{"compound": "Al2CaY3", "space_group": "Pmma", "method": "r2SCAN meta-GGA", "unscreened plasma frequency [eV]": 1.95, "root mean square (RMS) electron velocity on the Fermi surface [×10⁵ m/s]": 2.44, "ρ_0λ product [×10⁻¹⁶ Ω m²]": 34.1, "min. plasma freq. [eV]": 0.80, "ω_p,max [eV]": 2.83, "resistivity–mean free path product along the best axis [×10⁻¹⁶ Ω m²]": 16.6}
{"compound": "NSi3V5", "space_group": "P63/mcm", "method": "r2SCAN meta-GGA", "unscreened plasma frequency [eV]": 2.82, "root mean square (RMS) electron velocity on the Fermi surface [×10⁵ m/s]": 2.35, "ρ_0λ product [×10⁻¹⁶ Ω m²]": 15.6, "min. plasma freq. [eV]": 2.70, "ω_p,max [eV]": 3.04, "resistivity–mean free path product along the best axis [×10⁻¹⁶ Ω m²]": 13.3}